HSE06 hybrid DFT predicts that BaTa2P2 (I4/mmm, tetragonal) (remark: without LO-TO splitting) has a top optical phonon of 339 cm-1.

r2SCAN meta-GGA predicts that Eu2FeH6 (Fm-3m, cubic) (ε_biax = +0.5% in the (001) plane) (remark: without LO-TO splitting) has a top optical phonon of 1616 cm-1.

DFT (PBEsol) predicts that LiGaSeS (I2_12_12_1, orthorhombic) (ε_biax = +0.75% in the (001) plane) (remark: without LO-TO splitting) has a top optical phonon of 363 cm-1.

DFT (PBEsol) gives Ti3RhAl3Sn2 (P-62m, hexagonal) (remark: without LO-TO splitting) a top optical phonon of 367 cm-1.